r2SCAN with HSE06 band edges predicts that Nd substituting for Bi (Nd$_\text{Bi}$) in bismuth tantalum oxide (BiTa$_7$O$_{19}$) (space group P-6c2) (under the most favorable growth conditions for the defect) (remark: further charges may be stable) has an E$_f$(q = 0, E$_F$ = E$_{VBM}$) of 0.03 eV.